Computed values

Q: What does DFT-r2SCAN give for monoclinic Zn11MnLa (space group C2/m)?
A: The Mn–Zn nearest-neighbor distance is 2.56 angstrom, the shortest Zn–Zn bond length is 2.56 angstrom and the La–Zn nearest-neighbor distance is 3.20 angstrom.

Q: What does DFT-r2SCAN give for LaIn2Ga2 (space group I4/mmm)?
A: The spectral reflectance R(λ) at 450 nm is 64 %, the spectral reflectance R(λ) at 550 nm is 59 %, the spectral reflectance R(λ) at 633 nm is 57 % and the spectral reflectance R(λ) at 650 nm is 58 %.